First-principles data

Q: What does HSE06-D3(BJ)//r2SCAN+rVV10 give for the reaction PhCOOH → C7H5O2* + H* (by O-H scission; PhCOOH = benzoic acid) on OH-terminated amorphous Al₂O₃ (7.2 OH nm⁻²) (1.11 nm² of surface per supercell) (remark: r2SCAN+rVV10 missed its lab check on barriers; one patch of a glass that a learned potential made; other bonds change too; the slab has a lower form)?
A: The transition-state energy relative to the separated reactants is -1.29 eV.

Q: What does HSE06 give for a B-for-Al substitution in zinc-blende aluminum arsenide (space group F-43m) (zero net charge)?
A: The interatomic separation r(B-As) for the 4 As atoms closest to B is 2.17 Å and the B–As bond-stretching stiffness for each of the 4 As atoms closest to B is 4.4 eV/Å².

Task: estimate the r2SCAN+rVV10 result for polar orthorhombic (Pca21) Hf0.5Zr0.5O2 with Er on 6.25% of the cation sites and compensating vacancies on 1.56% of the O sites ((001) film at 0% biaxial strain, one quasi-random Hf15Zr15Er2O63 cell).
Answer: V/N_cation 33.83 Å3, mean polar shift of the anions from ideal fluorite positions 0.272 Å and mean in-plane stress (tensile positive) 0.0 GPa

Task: estimate the r2SCAN result for an O atom (bonded to 2 Ga and 2 Zn at 1.87 to 2.13 Å) in InGaZnO₄ quenched into the amorphous state at 3 K ps⁻¹ (pristine structure from quench run 2) (remark: such values missed their lab check; a learned potential made the glass).
Answer: nuclear quadrupole coupling constant C_Q of ¹⁷O -2.96 MHz and quadrupolar asymmetry parameter ηQ 0.17

Q: What does HSE06 on r2SCAN geometries give for an O atom (bonded to 4 Zn at 1.92 to 2.03 Å) in amorphous oxide with a metal composition of In:Ga:Zn = 1:1:4 (pristine structure from quench run 2) (remark: such values missed their lab check; a learned potential made the glass)?
A: The nuclear quadrupole coupling constant C_Q of ¹⁷O is 1.92 MHz.

Task: estimate the r2SCAN + one-dimensional multiphonon theory with HSE06 coupling result for the Au interstitial in baddeleyite-type hafnium dioxide (μ_tot(q = +3) = 0 μB, μ_tot(q = +2) = 1 μB) (remark: one charge is never the lowest (negative U); the host also self-traps holes; the repulsion is overstated; such values missed their lab check badly, and real capture can be far faster).
Answer: σp (direct multiphonon, 300 K, q = +2) 3.4e-21 cm²

Q: What does r2SCAN give for polar orthorhombic Hf₀.₅Zr₀.₅O₂ (S.G. 29, Pca21), 1.56% O site vacancies, uncompensated (film orientation (001), biaxial strain -2%, one Hf₁₆Zr₁₆O₆₃ SQS, switching path: uniform, via tetragonal) (remark: not checked against measurements)?
A: The ferroelectric switching barrier is 61.9 meV per formula unit, the energy of the switched state referenced to the as-built state, dopants staying on the same sites is -0.1 meV per formula unit and the half of the polarisation reversal 2P_s along the c-axis is 59.3 μC/cm².

Q: What does r2SCAN give for a substrate-free layer, 2.36 nm thick, parallel to the (111) plane of Al₃Sc (scandium trialuminide) (space group Pm-3m) (10 ML thick) (remark: this method missed its lab check on elements' work functions)?
A: The work function Φ is 4.37 eV.

Task: estimate the RPBE result for Au3 cluster on Co(0001) (lowest-energy flat-lying configuration).
Answer: minimum Au–Au distance within the cluster 2.78 Å, shortest interatomic distance to Co in the surface 2.58 Å, Σq_Bader over the cluster atoms -0.81 e, cluster net spin magnetic moment from Hirshfeld analysis 0.3 μ_B and cluster/support interaction energy with the isolated cluster kept at its adsorbed geometry (positive for attraction) 4.95 eV

Q: What does PBEsol on r2SCAN+rVV10 geometries give for a short-circuited TaN(001)/HfO₂(001)/TaN(001) heterostructure with HfO₂ in the polar orthorhombic phase (Pca2_1) (d = 8 cation planes, B1-phase TaN strained to be commensurate with the film, one domain, abrupt junctions, P referred to the cubic fluorite parent phase) (remark: not checked against measurements; the electrode is strained by up to 6.4%; an electrode reconstructed)?
A: The out-of-plane electric field Ez inside the film (negative if antiparallel to P) is -3.9 MV/cm.

Q: What does HSE06-D3(BJ)//r2SCAN+rVV10 give for the reaction Al(CH3)3(g) + H* → Al(CH3)2* + CH4(g) (exchange with a surface group; the molecule's C atom bonds to the surface group's H atom, and the rest of the molecule stays on the surface) at a surface Al atom on AlN(0001) with adsorbed H (75% H coverage of the top-layer atoms, lateral cell area 1.00 nm²) (remark: not checked against measurements; other bonds change too)?
A: The energy of reaction between isolated reactants and isolated products is -2.13 eV, the E(adsorbed products) − E(separated reactants), before desorption is -2.28 eV and the energy required to desorb the gaseous product is 0.14 eV.

Task: estimate the HISS result for H-decorated O vacancy near the interface of amorphous SiO₂ on amorphous InGaZnO₄ (a-InGaZnO₄ side of interface 2, d = 0.7 Å) (remark: one site in one model; a lower structure may be missing; the passivant doesn't stay bonded at the defect; includes a wider rearrangement of the stack; its depth differs with its charge; not checked against measurements).
Answer: passivation reaction energy at the midgap Fermi level of amorphous InGaZnO₄, chemical potential set by H₂ molecules (negative if exothermic) -1.94 eV

Task: estimate the HSE06 at r2SCAN's lattice result for a complex of the H interstitial and a Sc-for-Zr substitution in monoclinic zirconium oxide (q = 0, point group C1).
Answer: hydrogen–oxygen bond distance in the defect center 0.979 Å and d(H···O) from the defect H to the closest acceptor it faces 1.842 Å

Q: What does r2SCAN+rVV10 give for a full inhibitor layer of (dimethylamino)trimethylsilane (bound by SiMe3(NMe2) → SiC3H9* + C2H6N*, opening a bond of the surface) on amorphous SiO2 with 4.1 F per nm² (1.45 nm² cell, 0.7 molecules per nm²) (remark: one more molecule would fit; one patch of a glass that a learned potential made; sensitive to the site; the slab has a lower form; this layer may not form)?
A: The mean d(Si-O) of the bonds to the surface is 1.66 Å, the average total Bader charge of the largest chemisorbed fragment of a molecule is 0.90 e and the difference in cell dipole moment, inhibited minus uninhibited surface (positive if its positive end points outward) is 0.44 e Å.

Task: estimate the ωB97M-V/SMD//B3LYP-D4 with no outer waters result for the aqueous species MoF₅(OH)⁻ (oct., spin mult. 2).
Answer: lowest Mo–F WBI 0.58, WBI_max(Mo–F) 0.64 and Wiberg index for the molybdenum–hydroxide bond 1.16

Q: What does transition-state theory on r2SCAN+rVV10 give for the reaction Ge2H6(g) + H* → GeH3* + GeH4(g) (exchange with a surface group; the molecule's Ge atom gives one of its own H atoms to the leaving group, and takes the surface's) at a surface Ge atom next to Si on Si(001)-(2×1)-H surface (slab model with a 2.36 nm² lateral cell) (remark: not checked against measurements)?
A: The common logarithm of the rate constant in s⁻¹ for the adsorbed reactant to cross the barrier at 800 °C is 6.5.

Task: estimate the B2GP-PLYP-D3(BJ)//ωB97X-D3(BJ) result for gaseous BBr3(CO) (name: tribromo(carbonyl)boron) (remark: not checked against measurements).
Answer: vertical ionisation energy (VIE) 10.01 eV, adiabatic ionization potential 9.76 eV, electron affinity at the fixed neutral geometry 0.61 eV, adiabatic electron affinity Eea 1.84 eV and vertical detachment energy of the anion 3.02 eV

Task: estimate the rev-vdW-DF2 result for an adlayer of Al(CH3) on Al/Ni-terminated NiAl(110) (0.94 nm² cell) (remark: not checked against measurements).
Answer: ΔEf per adsorbate at 1.1 nm^-2 vs. Al(s), CH₄(g), H₂(g), mean -0.31 eV, ΔEf per adsorbate at 2.1 nm^-2 vs. Al(s), CH₄(g), H₂(g), mean -0.35 eV, ΔEf per adsorbate at 3.2 nm^-2 vs. Al(s), CH₄(g), H₂(g), mean -0.36 eV, ΔEf per adsorbate at 4.3 nm^-2 vs. Al(s), CH₄(g), H₂(g), mean -0.39 eV, ΔEf per adsorbate at 5.3 nm^-2 vs. Al(s), CH₄(g), H₂(g), mean -0.39 eV and ΔEf per adsorbate at 6.4 nm^-2 vs. Al(s), CH₄(g), H₂(g), mean -0.38 eV

Task: estimate the r2SCAN result for an O atom (bonded to 2 In and 2 Zn; 3.48 Å from the defect) at an O vacancy holding two H (charge 0; as two H on metals; the missing O was bonded to 1 Ga and 3 Zn; nearest metals Zn at 2.0 Å, Zn at 2.1 Å, Ga at 2.6 Å, Zn at 2.8 Å and Zn at 3.3 Å) in amorphous In-Ga-Zn oxide (In:Ga:Zn = 1:3:6) (remark: such values missed their lab check; a learned potential made the glass).
Answer: nuclear quadrupole coupling constant C_Q of ¹⁷O 2.04 MHz and quadrupolar asymmetry parameter ηQ 0.80

Task: estimate the scalar-relativistic r2SCAN result for a single gas-phase pair of neutral In and Hg atoms (spin-polarized (unrestricted), lowest state found).
Answer: difference between the numbers of majority- and minority-spin electrons at 2.8 Å 1

Task: estimate the r2SCAN+rVV10 result for monoclinic (P21/c) ZrO2 with Fe on 6.25% of the cation sites and compensating vacancies on 1.56% of the O sites (stress-free, one quasi-random Zr30Fe2O63 cell).
Answer: theoretical density 5.736 g/cm3 and effective polar phonon frequency 344 cm^-1

Task: estimate the r2SCAN on r2SCAN+rVV10 geometries result for a surface Ti atom (bonded to 5 N, and to Cl of the adsorbate; 0.1 Å below the adsorbate-free surface's top heavy atom; one of 2 alike) beside reacted SiH2Cl2 (split into ClH2Si (on Ti) and Cl (on Ti)) on clean TiN(100) (coverage = 0.86/nm2) (remark: other products may be lower).
Answer: ground-state QTAIM charge of Ti 1.87 e, final-state Bader charge of Ti, including the core-hole charge 1.50 e and range (max − min) of Ti 2p3/2 shifts over like atoms in the initial-state approximation 0.29 eV

Q: What does PBE0-D3(BJ)//ωB97X-D3(BJ) give for the reactant complex of the gas-phase protolysis Ir(acac)(CO)2 + HN(CH3)2 → Ir(N(CH3)2)(CO)2 + Hacac (singlet; Hacac: acetylacetone (enol), acac: acetylacetonate) (remark: not checked against measurements)?
A: The enthalpy change from the free reactants at 298 K is -17.5 kJ mol⁻¹.

Q: What does r2SCAN give for a Ga atom (neighbours O at 1.84, 1.88 and 1.89 Å; H at 1.64 Å; nearest metal Zn at 3.08 Å; 1.64 Å from the defect) at an O vacancy holding one H (charge +1; as H on metal; the missing O was bonded to 1 In, 1 Ga and 1 Zn; nearest metals Ga at 1.8 Å, Zn at 2.0 Å, In at 2.5 Å, Zn at 3.3 Å and In at 3.8 Å) in amorphous oxide with a metal composition of In:Ga:Zn = 5:1:6 (remark: not checked against measurements; a learned potential made the glass; without the cell's charged background, about 0.2 eV higher per unit of positive charge; with the core hole its sign may differ)?
A: The initial-state contribution to the Ga 1s binding energy shift from the average over Ga atoms in the defect-free film is 0.66 eV and the initial-state ΔBE(Ga 1s) vs. the same atom without the defect is 0.55 eV.

Task: estimate the transition-state theory on r2SCAN+rVV10 result for the reaction C4H12NOSi* + H2O → C4H13NOSi + OH* at a full inhibitor layer of bis(dimethylamino)dimethylsilane (bound by SiMe2(NMe2)2 + H* → SiC4H12N* + C2H7N; 1.4 per nm²) on Cu2O(100) with 5.6 bridging OH per nm² (a model of copper's native oxide) (1.43 nm² cell, gas at 10 Pa) (remark: this method missed its lab check on layers' densities and losses; the saddle may be that of another motion).
Answer: Arrhenius Ea of the reaction from the adsorbed state at 250 °C 1.46 eV, log10 of the frequency factor for reaction of the adsorbed molecule in s⁻¹ at 250 °C 13.3, lg(k/s⁻¹) for the reaction starting from the adsorbed state, 250 °C -0.7, log10 of the reverse rate constant in s⁻¹ at 250 °C 12.4 and log10 of the fraction of impinging molecules that react at 250 °C -11.2

Task: estimate the a collision-limit estimate on PBE0-D3(BJ) result for the gas-phase reaction CrF2 → CrF + F (remark: not checked against measurements).
Answer: log10 of the upper-bound first-order rate constant (s⁻¹) in the high-pressure limit at 200 °C -37.3, log10 of the upper-bound first-order rate constant (s⁻¹) in the high-pressure limit at 300 °C -28.0 and log10 of the upper-bound first-order rate constant (s⁻¹) in the high-pressure limit at 400 °C -21.5

Task: estimate the rev-vdW-DF2 result for B substituting for one Mo atom at a depth of 3.0 Å in Mo(100) (remark: this method missed its lab check on pure metals).
Answer: ΔE for host + BH₃(g) → host with B in place of one Mo + 3/2 H₂(g) + Mo(s) 0.58 eV and seg. energy (ref. like site at depth 4.6 Å, negative favors this site) -0.63 eV

Task: estimate the PBEsol on HSE06 geometries result for the model's 12 Ge atoms bonded to four Si in the Si0.75Ge0.25 in a stack of nitrided SiO2 on Si0.75Ge0.25(110) strained to Si (remark: atoms' shifts narrowly missed their lab check; one small model of the interface).
Answer: mean initial-state Ge 2p BE shift vs. the mean line inside the Si₀.₇₅Ge₀.₂₅ -0.01 eV, minimum Ge 2p binding-energy shift in the initial-state approximation, referenced to the mean line inside the Si₀.₇₅Ge₀.₂₅ -0.12 eV and maximum Ge 2p BE shift in the initial-state approximation, referenced to the mean BE inside the Si₀.₇₅Ge₀.₂₅ 0.13 eV

Task: estimate the B2GP-PLYP-D3(BJ)//ωB97X-D3(BJ) result for the gas-phase dissociative electron attachment e⁻ + Ta(NtBu)(NEt2)3 → Ta(NtBu)(NEt2)2 + NEt2⁻ (remark: not checked against measurements).
Answer: thermochemical threshold at 0 K 3.47 eV

Task: estimate the rev-vdW-DF2//r2SCAN+rVV10 result for AlMe3 adsorbed on bare β-Ga2O3(010) (molecular adsorption, coverage 0.73 nm⁻²) (remark: not checked against measurements; partly dissociated, with a bond stretched by over 18%; the surface is metastable, as it has a lower form; at best metastable, as a reacted form is lower in r2SCAN+rVV10).
Answer: adsorption energy relative to ½ Al2Me6 -1.87 eV

Q: What does LAK give for V_O in the a-SiO₂/Ru(0001) stack (two Ru(0001) electrodes, O excess of 1.1 nm⁻²) (8.3 angstrom from the electrode's outer atomic plane at interface no. 1, inside non-crystalline SiO₂, bonding partners 2 Si, 10.5×10¹³ per square centimetre) (remark: one site in one model)?
A: The formal charge state of the defect at the electrode's EF is 0.00 e and the number of electrons transferred from the defect to the electrode (Bader) is 0.00.

Task: estimate the harmonic transition-state theory on r2SCAN+rVV10//rev-vdW-DF2 result for the surface reaction TaNF(ads) → TaF(ads) + N(ads) on ε-TaN(10-11) with N termination (remark: the same calculation in rev-vdW-DF2 missed its lab check on barriers; the saddle has no imaginary mode on a rigid slab).
Answer: log10 of the rate constant of the forward reaction in s⁻¹ at 200 °C -2.6, log10 of the rate constant of the forward reaction in s⁻¹ at 300 °C 0.1, log10 of the rate constant of the forward reaction in s⁻¹ at 400 °C 2.0 and base-10 logarithm of the per-site reverse rate constant in s⁻¹ at 300 °C and unit coverages 8.5